Within DFT-r2SCAN, hexagonal UPH (P-6m2) is found to have a mean atoms-in-molecules (AIM) basin volume for U of 18.8 Å^3, a mean atoms-in-molecules (AIM) basin volume for P of 22.9 Å^3 and a mean atoms-in-molecules (AIM) basin volume for H of 6.1 Å^3.
orthorhombic CdSb (Pbca) was studied in r2SCAN+rVV10, where its mean atoms-in-molecules (AIM) basin volume for Cd equals 23.9 Å^3 and its mean atoms-in-molecules (AIM) basin volume for Sb equals 33.7 Å^3.